{"formula": "Sc2SeTe2", "case": "sheet, -2.4% uniaxial strain in its plane, at right angles to a shortest lattice vector", "xc": "hybrid DFT (HSE06)", "theoretical Eg [eV]": 1.09}